DFT results

Task: estimate the r2SCAN molecular dynamics result for one impact of a neutral 50 eV Kr atom on HfO2(-111) (monoclinic, clean surface) (incidence along the surface normal, impact parameter 0.80 Å with respect to O at 1.2 Å depth and 1.59 Å with respect to Hf at 1.2 Å depth, surface temperature 0 K, depth counted downward from the top host atom) (remark: one trajectory, not a mean).
Answer: ΔE_pot at 35.7 fs 19.48 eV, ΔE_pot at 42.8 fs 17.20 eV, ΔE_pot at 141.3 fs 30.52 eV, ΔE_pot at 263.6 fs 24.25 eV, ΔE_pot at 372.1 fs 19.26 eV and ΔE_pot at 492.1 fs 16.22 eV

Q: What does r2SCAN molecular dynamics give for the recoil ejection of F from the surface of α-cristobalite SiO2(101) with 4.9 single silanols per nm², then modified (added HF: 0.6 per nm²) (kick along the outward normal to the F atom, which has 1 F-Si bond to the surface and lies 1.62 Å below the highest atom, 1.63 nm² cell at 0 K, one trajectory after a recoil of 8.628 eV)?
A: The ΔE_pot at 5.99 fs is 1.82 eV, the ΔE_pot at 12.99 fs is 3.72 eV, the ΔE_pot at 19.84 fs is 4.80 eV, the ΔE_pot at 30.34 fs is 5.54 eV, the ΔE_pot at 39.34 fs is 6.02 eV and the ΔE_pot at 51.34 fs is 6.47 eV.